First-principles data

According to G0W0@r2SCAN, BaS₄W in I4₁/a (gap: G0W0, wavelength: 589, thickness: 500) has a theoretical E_g (G0W0, target gap for shifting the spectrum) of 2.81 eV. According to G0W0@r2SCAN, CsGaSb₄ in Pnma (gap: G0W0, wavelength: 589, thickness: 30) has a theoretical E_g (G0W0, target gap for shifting the spectrum) of 1.03 eV and a quasi-particle gap from single-shot GW of 1.03 eV. At the G0W0@r2SCAN level, rock-salt MgSe in Fm-3m shows a theoretical E_g (G0W0, target gap for shifting the spectrum) of 3.56 eV and a quasi-particle gap from single-shot GW of 3.56 eV. As measured, MgSe (zinc blende, F-43m) has a band gap of 4.05 eV (300 K). At the G0W0@r2SCAN level, GaPt₂S₂Sb in P2₁ (gap: G0W0, wavelength: 248, thickness: 500) shows a theoretical E_g (G0W0, target gap for shifting the spectrum) of 0.42 eV. According to G0W0@r2SCAN, LiLuMg₁₈S₄Se₁₆ in P3m1 (gap: G0W0, wavelength: 490, thickness: 500) has a theoretical E_g (G0W0, target gap for shifting the spectrum) of 1.67 eV. At the G0W0@r2SCAN level, ordered Hf₀.₈₇₅Zr₀.₁₂₅O₂ in P1 shows a theoretical E_g (G0W0, target gap for shifting the spectrum) of 6.35 eV and a quasi-particle gap from single-shot GW of 6.35 eV.